Simulation summary

ordered Si0.5Sn0.375Ge0.125 [P-43m, No. 215] by DFT-PBE → heat of formation 0.14 eV atom⁻¹
Hf5C2N3 [R-3m] by DFT-PBE → heat of formation -1.51 eV atom⁻¹
GaAl5PSb4As [Pm, No. 6] by DFT-PBE → heat of formation -0.25 eV atom⁻¹
Hf5CP2N2 [Cm, No. 8] by PET-OMat-S (machine-learned potential) → heat of formation -1.23 eV atom⁻¹
Ta3Ge4Si2 [C222] by DFT (LDA) (remark: doubtful: it includes the strain energy of another functional's geometry) → heat of formation -0.38 eV atom⁻¹
LaYGeI2 [R3m, No. 160] by PET-OMAD-S+D3(BJ) (machine-learned potential) → heat of formation -1.42 eV atom⁻¹
K3MgCd2F9 [P-3m1] by DFT (LDA) (remark: doubtful: it includes the strain energy of another functional's geometry) → heat of formation -2.89 eV atom⁻¹
Al4AsP3 [Pm-3m] by DFT-PBE → heat of formation -0.30 eV atom⁻¹
YScAl2N4 [R-3m, No. 166] by MACE-MPA-0+D3(BJ) (machine-learned potential) → heat of formation -1.55 eV atom⁻¹
NbSeSBr2 [C2/m, No. 12] by MACE-MPA-0+D3(BJ) (machine-learned potential) → heat of formation -1.00 eV atom⁻¹
Ge2MoCrTe6 [R3, No. 146] by PBE+D3(BJ) → heat of formation -0.08 eV atom⁻¹
Ga5P2NAs2 [Pm, No. 6] by DFT-PBE → heat of formation -0.24 eV atom⁻¹
Al2NP [R3m, No. 160] by PBE+D3 (remark: doubtful: it includes the strain energy of another functional's geometry) → heat of formation -0.71 eV atom⁻¹
Ni2PAs [P-6m2] by PET-OMat-S (machine-learned potential) → heat of formation -0.33 eV atom⁻¹
ordered BiSeI0.5Br0.5 [Pmn2_1, No. 31] by DFT-r2SCAN → heat of formation -0.62 eV atom⁻¹
Sn2PbSeTe2 [P3m1, No. 156] by DFT-PBEsol → heat of formation -0.36 eV atom⁻¹
ordered W0.5Mo0.5Ge0.5Si1.5 [Amm2, No. 38] by vdW-DF-cx (remark: doubtful: it includes the strain energy of another functional's geometry) → heat of formation -0.35 eV atom⁻¹
CeZrO2S2 [R3m, No. 160], two-dimensional structure, 1 layer thick by SevenNet-l3i5+D3(BJ) (machine-learned potential) → heat of formation -2.48 eV atom⁻¹
AgMg3 [P6_3/mmc, No. 194] by SevenNet-l3i5 (machine-learned potential) → heat of formation -0.12 eV atom⁻¹
ordered Sn0.5Ge0.5S [Pmc2_1, No. 26] by DFT (LDA) (remark: doubtful: it includes the strain energy of another functional's geometry) → heat of formation -0.45 eV atom⁻¹
Ni3Al4 [C2/m, No. 12] by DFT-PBEsol → heat of formation -0.40 eV atom⁻¹
VSnS4 [P2/m, No. 10] by DFT (LDA) (remark: doubtful: it includes the strain energy of another functional's geometry) → heat of formation -0.75 eV atom⁻¹
ordered In0.5Ga0.5S0.5Se0.5 [R3m, No. 160] by PBE+D3 (remark: doubtful: it includes the strain energy of another functional's geometry) → heat of formation -0.59 eV atom⁻¹
quartz (silica) [P3_221, No. 154] by DFT-r2SCAN (remark: doubtful: it includes the strain energy of another functional's geometry) → heat of formation -3.05 eV atom⁻¹; vs expt.: formation enthalpy -217 kcal/mol (α-quartz)
Au3AgIn [P3m1, No. 156] by PET-OMat-S (machine-learned potential) → heat of formation -0.08 eV atom⁻¹
ordered Hf0.5Zr0.5O2 [I-4m2, No. 119] by DFT-PBEsol → heat of formation -3.56 eV atom⁻¹
Ta6C2N [P312, No. 149] by PET-MAD-S 1.6 (machine-learned potential) → heat of formation -0.82 eV atom⁻¹
Na3AsSe3 [P2_13, No. 198] by DFT-PBEsol → heat of formation -0.77 eV atom⁻¹
NiPd3SiGe3 [Pm, No. 6] by optB86b-vdW (remark: doubtful: it includes the strain energy of another functional's geometry) → heat of formation -0.42 eV atom⁻¹
ordered Hf0.5Zr0.5NbO4 [I-42m, No. 121] by DFT-PBEsol → heat of formation -2.98 eV atom⁻¹
Zn5S3SeTe [Imm2] by DFT-PBEsol → heat of formation -0.67 eV atom⁻¹
ordered In0.75Ga0.25Te [I422, No. 97] by DFT-PBE → heat of formation -0.25 eV atom⁻¹